DFT results

With a photovoltaic cell's simulation (drift-diffusion, with HSE06's gap and AMSET on r2SCAN's bands), we obtain for Cd2 Se3 Zn1 (space group Cmc2₁) (light: lamp, lifetime: 1, gap: HSE06, bands: semilocal) a power conversion efficiency under lamp illumination of 28.5 %, a Voc under lamp light of 0.82 V, a short-circuit responsivity under the lamp spectrum of 447 mA/W and a FF (lamp illumination) of 78 %.